First-principles data

* WS₂, PKA on the S sublattice, 2H stacking, 3 W nearest neighbours, 0 K, 150-atom cell with r2SCAN+rVV10 lattice parameters, initial velocity roughly 3° from [0001], at 47° to a bond, line of flight passing 0.2 Å from the S atom 3.1 Å ahead, individual trajectory for a 35.7 eV recoil: PBEsol on r2SCAN geometries (remark: not checked against measurements) stored energy E_stored of the displacement damage after structural relaxation 6.06 eV
* LiF(100), ligand transfer F* + SiBr4 → Br* + SiFBr3, which hands Br to a top Li atom (originally bonded to 5 F), 1.18 nm² cell: transition-state theory on r2SCAN+rVV10 (remark: this method missed its lab check on barriers; the saddle may be that of another motion) log10(rate/s⁻¹) per free site, from the gas at 1 Torr and 150 °C -5.9, log10(rate/s⁻¹) per free site, from the gas at 1 Torr and 250 °C -4.6, log10(rate/s⁻¹) per free site, from the gas at 1 Torr and 350 °C -3.8, log10 of the surface reaction rate constant in s⁻¹ at 150 °C, from the adsorbed state 1.3, log10 of the surface reaction rate constant in s⁻¹ at 250 °C, from the adsorbed state 3.4, log10 of the surface reaction rate constant in s⁻¹ at 350 °C, from the adsorbed state 4.8
* the reaction Ru(dmbd)(CO)* → Ru(dmbd)* + CO* on Al/Ru-terminated RuAl(110), dmbd: 2,3-dimethylbutadiene: optB88-vdW//rev-vdW-DF2 (remark: this method puts whole depositions too far uphill) ΔrE for separately adsorbed species -0.24 eV
* wurtzite AlN (P63mc), Be on Al's site next to Ge on Al's site, charge -1, spin 1/2, about Cs symmetry, nucleus: Ge with 4 N at 1.95 to 2.00 Å, part of the defect and with the most spin: HSE06 (remark: this charge is never the stable one; the isotropic part lacks core polarization) smallest-magnitude principal value of the ⁷³Ge hyperfine tensor -486 MHz, germanium-73 hyperfine tensor eigenvalue with the middle absolute value -487 MHz, largest-magnitude principal value of the ⁷³Ge hyperfine tensor -513 MHz
* Al (Fm-3m), Ar trapped at a vacancy, Ar next to 12 Al, including the vacancy's formation, Ar taken from Ar gas: r2SCAN (remark: not checked against measurements) energy of solution ΔE_sol (ZPE not included) 5.42 eV, zero-point-corrected energy of solution ΔE_sol 5.45 eV
* intermediate in the gas-phase formation of NbH₃Cl₂ and BH₂Cl from NbH₂Cl₃ and BH₃ via ligand exchange, singlet, with both the reactant and the product bonds: PW6B95-D3(BJ)//ωB97X-D3(BJ) (remark: not checked against measurements) H(298 K) − ΣH(free reactants, 298 K) -105.1 kJ/mol
* SiCl4 adsorbed on Ru/Si-terminated CsCl-type RuSi(110) precovered with 2.1 tmm per nm², 0.97 nm² cell, tmm: trimethylenemethane: optB88-vdW//rev-vdW-DF2 (remark: the same calculation in rev-vdW-DF2 missed its lab check on clean surfaces) ΔE_ads (negative for stable adsorption) -0.65 eV, shift in adsorption energy vs. the clean surface (positive if weaker) -0.14 eV
* BN (F4̄3m), gold interstitial: r2SCAN with HSE06 band edges (remark: a lower state may be missing; not converged with the cell's size; spin-orbit coupling matters here, and is left out; less sure for a partly filled d or f shell; the host's gap may be too narrow; the guest may have taken a host atom's site) trap level Et − Ev (+1/-1) 3.08 eV, trap depth Ec − Et (+1/-1) 2.71 eV
* ordered Mg₀.₅Zn₀.₅O (Pmc2₁), boron interstitial, ordered alloy: r2SCAN with HSE06 band edges (remark: a lower state may be missing; such peaks were too low in GaN) emission maximum assuming radiative hole capture by a center of charge +1 0.99 eV
* ordered Sc₀.₁₂₅Al₀.₈₇₅N (Cm), substitutional niobium impurity at the scandium site, ordered alloy: DD-RSH-CAM maximum stable charge state 2 e, lowest stable net charge -1 e
* gas-phase protolysis MoHCp(CO)3 + HCl → MoCpCl(CO)3 + H2: transition-state theory with Eckart tunneling on r2SCAN-D4//ωB97X-D3(BJ) (remark: the same calculation in ωB97M-V missed its lab check on rates) log10 rate constant (cm3 molecule-1 s-1, 100 °C, high-P limit) -32.0, log10 rate constant (cm3 molecule-1 s-1, 200 °C, high-P limit) -27.9, log10 rate constant (cm3 molecule-1 s-1, 300 °C, high-P limit) -25.2, log10 rate constant (cm3 molecule-1 s-1, 400 °C, high-P limit) -23.3
* ZrO₂:(Sr,Ta) in the polar Pca2₁ phase, on 6.25% and 12.5% of cation sites respectively, fully relaxed (zero stress), one Zr₂₆Ta₄Sr₂O₆₄ SQS realization, single ferroelectric domain, Voigt axes 1 ∥ long lattice vector and 3 ∥ P counted from fluorite: HSE06 (remark: not checked against measurements) 33 component of the piezoelectric stress tensor e -1.56 C/m2, 31 component of the piezoelectric stress tensor e -3.19 C/m2, 32 component of the piezoelectric stress tensor e -2.29 C/m2, 15 component of the piezoelectric stress tensor e -0.36 C/m2, 24 component of the piezoelectric stress tensor e 0.78 C/m2
* cubic BAs (F4̄3m), substitutional zirconium impurity at the boron site, q = +1, Zr displaced from the lattice site after relaxation: HSE06 (partly with r2SCAN force constants) + T-matrix (remark: not checked against measurements; from a small supercell, whose images affect the defect strongly) lowest resonance frequency of phonon scattering from scattering phase shifts, sharp and broad resonances alike 3.4 THz
* N diffusion away from the bulk at the Si-terminated IrSi(011) surface, axes b < a < c, weakest-bound atom of a 5.1 N atoms/nm² adlayer (4 per cell), rest left on the surface, from its most stable site within 2.15 Å below the surface to its most stable surface site: rev-vdW-DF2 + harmonic transition-state theory (remark: not checked against measurements; the layer reconstructs the surface, and other reconstructions may be lower; a whole plane shifted sideways, so it may depend on the slab's size; metastable, as a structure with another adatom moved lies lower; the saddle leads to a state with another adatom moved) log₁₀[k(200 °C)/s⁻¹] -1.0, log₁₀[k(300 °C)/s⁻¹] 1.5, log₁₀[k(400 °C)/s⁻¹] 3.2
* Hf (P6₃/mmc), nickel diffusion via vacancies, replacing hafnium, with a hafnium-site vacancy as its partner: optB86b-vdW on r2SCAN geometries (remark: the same calculation in r2SCAN missed its lab check on differences between solutes) intrinsic diffusion activation energy (equilibrium vacancies) 2.90 eV, Ea for diffusion at constant cv 0.58 eV
* a-InGaO (In:Ga = 3:1), O atom (neighbours Ga at 1.90 Å (which has 6 O), In at 2.15 Å (5 O), In at 2.29 Å (6 O)), pristine, quenched model 6, 1 eV broadening, energies calibrated against the measured ZnO peak: r2SCAN with half a core hole (remark: such values missed their lab check; a learned potential made the glass) oxygen K-edge photoabsorption onset (defined by σ reaching 0.25 Mb) 530.83 eV, spectral centroid Ec of the oxygen K-edge absorption in the range 528 to 548 eV 538.58 eV, energy of the 1st of 3 peaks in the oxygen K-edge X-ray absorption spectrum 532.5 eV, E_peak (O K-edge XAS, 2nd of 3 peaks) 534.4 eV, oxygen K-edge NEXAFS peak position (3rd peak out of 3) 539.2 eV
* TiN (Fm3̄m), migration of the tin interstitial: RPBE on r2SCAN geometries (remark: not checked against measurements) Em (3D) 1.79 eV, solution energy at the highest saddle point, relative to bulk Sn 15.91 eV, energy cost of the true interstitial over the most stable form, where it replaces a host atom on its site 0.65 eV, direct interstitial hopping barrier (no intermediate substitutional configuration) 1.14 eV
* a-GaZnO (Ga:Zn = 1:5), O atom (of a hydroxyl; neighbours Zn at 2.01 Å (which has 4 O), Zn at 2.03 Å (3 O), Zn at 2.06 Å (4 O); H at 0.980 Å; 0.98 Å from the defect) at interstitial H (charge -1; as a hydroxyl; nearest metals Zn at 2.4 Å, Zn at 2.5 Å, Zn at 2.5 Å, Zn at 2.6 Å and Ga at 2.8 Å): r2SCAN (remark: such values missed their lab check; a learned potential made the glass; metals trap two of the electrons, and in HSE06 such forms are almost never as stable as charge +1; includes a lasting rearrangement of the glass) ¹⁷O C_Q -5.06 MHz, asymmetry parameter of the nuclear quadrupole interaction 0.10
* wurtzite-type AlN with zinc substituted on 8.33% and titanium on 8.33% of the cation sites, (0001) film, -1% biaxial strain, one Al₄₀Zn₄Ti₄N₄₈ SQS, lowest-barrier unconstrained switching path found, 48 f.u.: LDA (remark: not checked against measurements) energy barrier to polarisation reversal, ΔEb 90.3 meV per formula unit
* GaMe3 adsorbed on bare α-Al2O3(1-102), coverage 0.82 per nm², intact: ωB97M-V//r2SCAN+rVV10 (remark: not checked against measurements) binding energy to the surface (negative if bound) -1.85 eV
* the reaction Al(CH3)2Cl* → Al(CH3)Cl* + CH3* on Al-terminated Al3Ta(110) precovered with 7.2 Br per nm², 1.4 nm² cell: r2SCAN+rVV10//rev-vdW-DF2 (remark: the same calculation in rev-vdW-DF2 missed its lab check on clean surfaces' barriers; the barrier may be far too high, as the path may not begin at the reactant's lowest pose; the surface itself rearranges; counts from the reactant's rearranged layer; the top may be too high, as its layer is in a higher form than the reactant's; may include a further rebuilding of the surface) transition-state energy referenced to the vapor-phase reactant 0.71 eV
* the reaction N2O* → NO* + N* on Mo(110) precovered with 1.1 PhMe per nm², 1.75 nm² cell: harmonic transition-state theory on RPBE//rev-vdW-DF2 log10 kb (s⁻¹ per site, unit coverages) at 300 °C -7.0, log10 of the reactive uptake coefficient at 300 °C, excluding site blocking by the layer 0.0
* amorphous SiO2 with 2.1 OSiMe3 and 2.1 OH per nm², one impact of a neutral 50 eV Ar atom, incident along the normal, aimed at a point 0.1 Å from the highest Si atom, on a line that passes 1.55 Å from H 1.8 Å above the top and 1.67 Å from H 1.9 Å above the top, slab at 0 K: PBEsol on r2SCAN geometries (remark: not checked against measurements; a longer run might end differently; one trajectory, not a mean; a learned potential made the glass) reaction energy for initial slab + free projectile → relaxed slab + outgoing species at rest 3.81 eV
* perovskite-type BaZrO₃ with 1 Mg on the Zr sublattice and 1 vacancy on the O sublattice per 8 formula units, zero-stress geometry in P4mm, lowest-energy atomic arrangement found, axes chosen so that apc ≤ bpc ≤ cpc: r2SCAN+rVV10 (remark: not checked against measurements; functionals disagree on whether it's polar; its symmetry isn't settled; includes local shifts around the defects) avg. Zr polar shift ∥ a 0.000 angstrom, mean Zr polar displacement along the b axis 0.000 angstrom, mean Zr polar displacement ⟨uc⟩ 0.044 angstrom, ionic polarization calculated from formal charges 4.4 μC/cm²
* Ta₃N₅ (Cmcm), substitutional iridium impurity at the tantalum site, 8f site, 6-fold N coordination, ⟨d⟩ = 2.09 Å: DD-RSH-CAM (remark: spin-orbit coupling matters here, and is left out; less sure for a partly filled d or f shell; a charge may not be stable; an unsure finite-size correction) trap level Et − Ev (+6/+5) 0.13 eV, trap depth Ec − Et (+6/+5) 2.18 eV
* Mo₃Si (Pm3̄n), potassium diffusion via vacancies, replacing molybdenum, with a molybdenum-site vacancy as its partner: r2SCAN Bader charge of K in the lowest-energy configuration 0.56 e, magnetic moment of K in the lowest-energy state 0 μ_B, ground-state relaxation volume 4.2 Å³, shortest K-Si distance in the lowest-energy state 2.72 angstrom, shortest K-Mo distance in the lowest-energy state 2.93 angstrom
* a-In₂O₃, In atom (bonded to 6 O at 2.02 to 2.49 Å), quenched structure 6, no defects: r2SCAN (remark: such values missed their lab check, which had only other elements; a learned potential made the glass) ¹¹⁵In NMR quadrupolar coupling parameter C_Q -304 MHz, asymmetry parameter of the nuclear quadrupole interaction 0.34
* ferroelectric o-phase (Pca21) Hf₀.₅Zr₀.₅O₂ (001) layer between two grounded W (110) contacts, 8 cation planes thick, ordered alloy, bcc W strained to fit the film, abrupt single-domain model, polarization counted from cubic fluorite, with Ta in place of the metal of the electrode's first plane at its top interface, polarized away from the top interface, at the interface that the polarization points away from: r2SCAN+rVV10 (remark: not checked against measurements) number of contacts from film O to electrode Ta, normalized by interface area 20.2 per nm², shortest contact distance between film O and electrode Ta atoms 2.06 angstrom, average O(film)–Ta(electrode) contact distance 2.20 angstrom, number of contacts from film Hf to electrode Ta, normalized by interface area 16.4 per nm², shortest contact distance between film Hf and electrode Ta atoms 3.05 angstrom, average Hf(film)–Ta(electrode) contact distance 3.62 angstrom
* second transition state in the aqueous cleavage of the W-N bond of WO₂(OH)-NHWO₂OH (a cluster model of the oxidised surface of a nitride of W) by HCl, 3 further explicit waters, etchant at 1 mol/L, its parts already together, a path on which the metal first binds the new group; at this point: W-N breaks: ωB97M-V/SMD//B3LYP-D4 Wiberg bond index of the W–N bond to the leaving group 0.05, q_IAO(central W) 1.97 e, IAO-derived partial atomic charge on the N being displaced -0.93 e
* ZnInGaO4 (R3m), V on In's site, ordered model, charge +1, 1 unpaired electron: r2SCAN V displacement from the ideal lattice site 0.06 angstrom
* the reaction 1/2 [Cu(Me-amd)]2(g) + 1/4 O3(g) → Cu(s) + 3/4 HMe-amd(g) + 1/4 CH3NC(CH3)NCO(g) + 1/4 O2(g), HMe-amd: N,N'-dimethylacetamidine, Me-amd: N,N'-dimethylacetamidinate: r2SCAN+rVV10//rev-vdW-DF2 (remark: this method missed its lab check, putting depositions too far uphill) ZPE-uncorrected reaction energy (electronic energies only) -1.37 eV, reaction Gibbs energy at 200 °C with all gaseous species at partial pressures of 1 bar -1.85 eV, reaction Gibbs energy at 300 °C with all gaseous species at partial pressures of 1 bar -1.94 eV, reaction Gibbs energy at 400 °C with all gaseous species at partial pressures of 1 bar -2.04 eV
* bilayer of GaSe-type Ga2SeTe (Te-Ga-Ga-Se from the bottom) on SnSe2 in AbC BaaB stacking, site letters run upward, cations lowercase and anions uppercase, layers constrained to equal in-plane lattice constants: HSE06 on r2SCAN+rVV10 geometries (remark: not checked against measurements) calculated band-gap energy 0.25 eV